DFT results

| crystal | functional | remark | result |
|---|---|---|---|
| Σ89 (13 3 0)[001] symmetric tilt grain boundary in bcc Mo | r²SCAN | not checked against measurements | separation work with plain, relaxed crystal surfaces as the final state 4.75 J/m^2; bulk W_sep on the GB planes 6.85 J/m^2 |
| the (22-45)[1-100] symmetric tilt grain boundary in hcp Hf | r²SCAN | not checked against measurements; may depend on the cell's size; the boundary is a wide layer | separation work with plain, relaxed crystal surfaces as the final state 3.45 J/m^2 |
| Σ3(55-7)/(-1-13)[1-10] asymmetric tilt GB in diamond cubic Si | r²SCAN | not checked against measurements; a lower structure may exist; the boundary was relaxed in a higher electronic state | separation work with plain, relaxed crystal surfaces as the final state 2.65 J/m^2 |
| the Σ13 (31-40)[0001] symmetric tilt grain boundary in hcp Os | r²SCAN | not checked against measurements | separation work with plain, relaxed crystal surfaces as the final state 5.83 J/m^2; bulk W_sep on the GB planes 8.25 J/m^2 |
| Σ3(774)/(558)[1-10] asymmetric tilt boundary of body-centered cubic niobium | r²SCAN | not checked against measurements; may depend on the cell's size | separation work with plain, relaxed crystal surfaces as the final state 3.79 J/m^2 |
| SnO2 (rutile) (221)[1-10] STGB | r²SCAN | not checked against measurements | separation work with plain, relaxed crystal surfaces as the final state 1.97 J/m^2; bulk W_sep on the GB planes 3.65 J/m^2 |
| the Σ3 (7 7 -11)/(-5 -5 13)[1-10] asymmetric tilt grain boundary in fcc Al | r²SCAN | not checked against measurements | separation work with plain, relaxed crystal surfaces as the final state 1.60 J/m^2; bulk W_sep on the GB planes 2.11 J/m^2 |
| the Σ61 (650)[001] symmetric tilt grain boundary in fcc Ir | r²SCAN | not checked against measurements | separation work with plain, relaxed crystal surfaces as the final state 4.98 J/m^2; bulk W_sep on the GB planes 6.42 J/m^2 |
| the Σ59 (553)[1-10] symmetric tilt grain boundary in rock-salt ZrN | r²SCAN | not checked against measurements | separation work with plain, relaxed crystal surfaces as the final state 3.03 J/m^2; bulk W_sep on the GB planes 5.22 J/m^2 |
| Σ7 (321)[-111] symmetric tilt grain boundary in rock-salt TiC | r²SCAN | not checked against measurements | separation work with plain, relaxed crystal surfaces as the final state 5.35 J/m^2; bulk W_sep on the GB planes 7.90 J/m^2 |
| the Σ21 (541)[-111] symmetric tilt grain boundary in rock-salt TiN | r²SCAN | not checked against measurements | separation work with plain, relaxed crystal surfaces as the final state 3.46 J/m^2; bulk W_sep on the GB planes 5.86 J/m^2 |
| (30-31) twin boundary of WC (WC structure) | r²SCAN | not checked against measurements | separation work with plain, relaxed crystal surfaces as the final state 4.58 J/m^2; bulk W_sep on the GB planes 7.97 J/m^2 |
| the Σ61 (650)[001] symmetric tilt grain boundary in fcc Rh | r²SCAN | not checked against measurements; a lower structure may exist; may depend on the cell's size | separation work with plain, relaxed crystal surfaces as the final state 4.26 J/m^2 |
| rock-salt HfN Σ3 (11-1)/(-1-15)[1-10] asymmetric tilt grain boundary | r²SCAN | not checked against measurements | separation work with plain, relaxed crystal surfaces as the final state 3.00 J/m^2; bulk W_sep on the GB planes 4.60 J/m^2 |
| the Σ21 (4-21)[11-2] symmetric tilt grain boundary in diamond-cubic Ge | r²SCAN | not checked against measurements | separation work with plain, relaxed crystal surfaces as the final state 1.68 J/m^2; bulk W_sep on the GB planes 2.34 J/m^2 |
| Σ35 (513)[11-2] symmetric tilt grain boundary in fcc Ag | r²SCAN | not checked against measurements | separation work with plain, relaxed crystal surfaces as the final state 1.74 J/m^2; bulk W_sep on the GB planes 2.19 J/m^2 |